Calculated properties

| Crystal | Space group | Case | Functional | Remark | Result |
|---|---|---|---|---|---|
| polar orthorhombic (Pca2_1) Hf0.5Zr0.5O2, Gd on 3.12% of cation sites, Ga on 3.12% of cation sites, compensating O vacancies on 1.56% of O sites | - | σ = 0, single SQS configuration, Hf15Zr15GdGaO63 | r2SCAN+rVV10 | not checked against measurements | Hill-averaged bulk modulus 213 GPa; VRH shear modulus 101 GPa |
| carbon-doped oxide (SiCOH) with one CH3 for every three Si (amorphous Si30C10O55H30 model) | - | one triplet O2 molecule, most stable location in one simulation box, center-to-nearest-atom distance in undisturbed glass: 2.65 Å, shortest contact: O···H 2.66 Å | r2SCAN on r2SCAN+rVV10 geometries | not checked against measurements; the glass is a bond-switching model; the search can miss sites where the gas takes an electron or reacts | ΔE_sol (free gas → dissolved state, negative if exothermic) -0.07 eV |
| clean (001) surface of silicon with 2×1 periodicity | - | reaction PH3(g) → PH2* + H* (dissociative adsorption; PH2 goes to the Si atom and H to the Ga atom) at the two atoms of one dimer (bare Si and bare Ga), 2.36 nm² surface cell | r2SCAN+rVV10 | not checked against measurements | energy of reaction, from isolated reactants to product -1.43 eV |
| (dimethylamino)silane on clean Cu(111) | - | associative (non-dissociative) adsorption at 1.14 nm⁻² | RPA@PBEsol//r2SCAN+rVV10 | not checked against measurements; the RPA's k-mesh may be too coarse | ΔE_ads (negative means binding) -0.50 eV |
| low-cristobalite SiO2(101) with 4.9 single silanol groups per square nanometre | - | reaction O-Ta(NMe2)4* + H → O-Ta(NMe2)3* + HNMe2 (ligand's removal by a hydrogen atom; following O-H* + Ta(NMe2)5 → O-Ta(NMe2)4* + HNMe2; the grafted Ta is bonded to one O of the surface), 1.63 nm² surface cell | HSE06-D3(BJ)//r2SCAN+rVV10 | not checked against measurements | transition-state energy relative to the separated reactants -0.37 eV |
| substitutional Cl on the O site in amorphous In-Zn-O (In:Zn = 1:3) | - | O site originally coordinated by three Zn at 1.95, 1.98 and 2.01 Å and one In at 2.22 Å | DD-PBE0 | a learned potential made the glass; not checked against measurements; one site in one model | E_CBM - E(-1/+1) -1.21 eV |
| InGaZnO4 | P2/m | Mn on Ga's site, Ga and Zn ordered in rows, charge +2, spin 1, about Cs symmetry, nucleus: In with 6 O at 2.15 to 2.34 Å, 3.61 Å from the atom with the most spin | DD-PBE0 on HSE06 geometries | the isotropic part lacks core polarization | isotropic part of the ¹¹⁵In hyperfine interaction 4.55 MHz; axial component of the ¹¹⁵In hyperfine tensor, (A∥ − a_iso)/2 1.38 MHz |
| the Σ11 (7 7 10)/(1 1 14)[1-10] asymmetric tilt grain boundary in bcc W | - | - | RPBE | not checked against measurements | work of separation into two free surfaces 4.65 J m⁻² |